bare w-ZnO(10-10), surface Zn atom (bonded to 3 O, and to C of the adsorbate; 0.3 Å above the adsorbate-free surface's top heavy atom; one of 2 alike) beside the adsorbed product of the step AlMe2* → AlMe* + Me* (earlier: AlMe3 monomer dissociates at its bond to Me), coverage 0.75 per nm² by PBEsol ΔSCF on r²SCAN+rVV10 geometries (remark: its lab check passed, but had no case like this; the product may have lower forms) -> Zn 2p3/2 chemical shift referenced to the substrate's own Zn 2p3/2 line 0.06 eV